| compound | system | theory | remark | ¹⁷O NMR quadrupolar coupling parameter C_Q [MHz] |
|---|---|---|---|---|
| amorphous In-Zn-O with In:Zn = 2:1 | O atom (bonded to 3 In; 3.64 Å from the defect) at interstitial H (charge +1; as a hydroxyl; nearest metals Zn at 2.4 Å, In at 2.6 Å, In at 2.8 Å, In at 2.9 Å and In at 3.0 Å) | HSE06 on r2SCAN geometries | such values missed their lab check; a learned potential made the glass; the structure isn't a minimum in HSE06 | 6.00 |